Computed values

compound & space group & case & lab value & functional & result \\
\hline
Fe2AlO4 spinel & Fd-3m & +3.6% shear strain between [001] and [110] & - & PBEsol & calculated VBM–CBM gap 0.00 eV \\
CdK$_4$AsP & #160 & - & - & optB86b-vdW & average volume per atom 36.6 Å³ per atom \\
ZnTe & F-43m & +0.8% biaxial strain in the (001) plane & unstrained ZnTe (sphalerite, F-43m): density = 5645 kg/m³, or 5.645 g/cm³ & PBEsol & density 5.696 g/cc; average distance from each atom to its closest neighbor 2.634 Å; shortest Zn–neighbor distance in the first coordination shell 2.634 Å; d$_{max}$ from Zn to its first coordination shell 2.634 Å; relative change in the (001) interplanar spacing -0.904 % \\
Sr2HfPbO6 & I4/m & - & - & WC & calculated VBM–CBM gap 2.04 eV \\
Zn$_4$LaLiGe$_4$ & #99 & - & - & PBEsol & average volume per atom 18.8 Å³ per atom \\
NiCu2Al6 & P-3m1 & - & - & PBEsol & density of states within about 0.2 eV of the Fermi energy 0.327 states/eV per atom \\
BiCl$_3$ & - & nanosheet & - & PBE & ionization potential (IP) 7.84 eV \\
Sn$_3$Ge$_7$ & #160 & - & - & GFN1-xTB (tight binding) & average volume per atom 26.6 Å³ per atom \\
InBP$_2$ & #164 & - & - & PBEsol & average volume per atom 16.3 Å³ per atom \\
Hf$_5$PbBa$_4$O$_{15}$ & #123 & - & - & r²SCAN & electron band mass 1.01 m_0 \\
InGaAsSb & R3m & - & - & PBE & B$_0$ 46 GPa \\
Al2PAs & Cm & on the lattice of Ga2PAs & - & PBE+D3(BJ) & directional harmonic mean hole mass ⟨1/m$_h$*⟩⁻¹ 0.328 m_0 \\